Formula, System, Theory, Remark, Result
interstitial Si near the interface of SiO2 on Si(001) (model 3), "5.4 Å into the Si from interface 1, bonded to 4 Si at charge +2, bonded to 4 Si at charge -1", HSE06, one site in one model; the defect moves or rebonds away from this site; its depth differs with its charge; this method missed its lab check, "E(+2/0) − EV, with EV of Si 0.53 eV; (+2/0) charge transition level below the CBM of Si 0.60 eV; (+2/0) charge transition level above the a-SiO2 VBM 3.94 eV; depth of the (+2/0) defect level below the conduction band edge of amorphous SiO2 3.53 eV"
interstitial Si near the interface of HfO2/SiO2 on Si(001), "2.5 Å into the amorphous HfO2 from interface 2, the first interface of SiO2 with HfO2, bonded to 1 Hf + 3 O at charge +2, bonded to 1 Hf + 3 O at charge 0", HISS, one site in one model; one charge is only metastable; the glass itself may hold the carrier; includes a wider rearrangement of the stack; not converged with the cell's size; the same calculation in HSE06 missed its lab check, "E(+2/+1) − EV, with EV of Si 1.81 eV"
O vacancy near the interface in Hf0.5Zr0.5O2/SiO2/Si(001), "0.9 Å deep in amorphous SiO2, measured from interface 2, its first interface with Hf0.5Zr0.5O2, at a site with 1 Si and 1 Zr nearest neighbours", r2SCAN, one site in one model; one charge is only metastable; includes a wider rearrangement of the stack; the same calculation in HSE06 missed its lab check, "E(+2/+1) − EV, with EV of Si 2.90 eV; E(+2/0) − EV, with EV of Si 1.34 eV"
silicon monovacancy near the interface of HfO2 with the (001) face of silicon, "8.5 Å into the Si from interface 2, the lower (001) face of Si against HfO2, at a site bonded to 4 Si", HSE06, one site in one model; one charge is only metastable; a nearby site is lower; a lower state of another sort isn't counted; this method missed its lab check, "E(+2/+1) − EV, with EV of Si -0.23 eV; (+2/+1) charge transition level below the CBM of Si 1.35 eV; (+2/+1) charge transition level above the a-HfO2 VBM 2.54 eV; depth of the (+2/+1) defect level below the conduction band edge of amorphous HfO2 3.01 eV"
silicon monovacancy near the interface of Si3N4 with the (111) face of silicon, "0.7 Å deep in the Si from interface 1, site with 1 N and 3 Si bonds", TASK, one site in one model; one charge is only metastable; a nearby site is lower; a lower state of another sort isn't counted; the same calculation in HSE06 missed its lab check, "E(-1/-2) − EV, with EV of Si 1.12 eV"
F-decorated O vacancy close to the interface of Si4O5N2 on Si(001), "in the amorphous Si4O5N2, 4.7 Å away from interface 1", HSE06, one site in one model; one charge is only metastable; its depth differs with its charge; this method missed its lab check, "E(0/-1) − EV, with EV of Si 1.52 eV"
an N vacancy near the interface of Si2N2O on Si(001), "0.4 Å into the amorphous Si2N2O from interface 1, at a site bonded to 3 Si", HSE06, one site in one model; one charge is only metastable; this method missed its lab check, "E(+1/0) − EV, with EV of Si 1.73 eV; (+1/0) charge transition level below the CBM of Si -0.60 eV; (+1/0) charge transition level above the a-Si2N2O VBM 3.24 eV; depth of the (+1/0) defect level below the conduction band edge of amorphous Si2N2O 1.76 eV; E(+1/-1) − EV, with EV of Si 1.36 eV; (+1/-1) charge transition level below the CBM of Si -0.23 eV"
H interstitial near the Al2O3–Si(001) interface, "3.7 Å into the Si from interface 1, the upper (001) face of Si against Al2O3, bonded to 2 Si at charge +1, bonded to 1 Si at charge -1", r2SCAN, one site in one model; the same calculation in HSE06 missed its lab check, "E(0/-1) − EV, with EV of Si 0.67 eV"
O vacancy near the interface in Al2O3/SiO2/Si(001), "bottom Si(001)/a-SiO2 interface #4, 1.4 Å into the a-SiO2, site bonded to 2 Si", r2SCAN, one site in one model; one charge is only metastable; the same calculation in HSE06 missed its lab check, "E(+1/0) − EV, with EV of Si -0.78 eV; E(0/-1) − EV, with EV of Si 1.15 eV"
H interstitial near the interfaces of ZrO2 on SiO2 on Si(001), "depth 0.4 Å in the amorphous ZrO2, from interface 2 (the first interface between SiO2 and ZrO2), 1 O neighbours in charge state +1, 2 Zr in charge state -1", HISS, "one site in one model; one charge is only metastable; the H stays a proton, with its electrons on the stack's own atoms; its depth differs with its charge; the same calculation in HSE06 missed its lab check", "E(0/-1) − EV, with EV of Si -0.26 eV"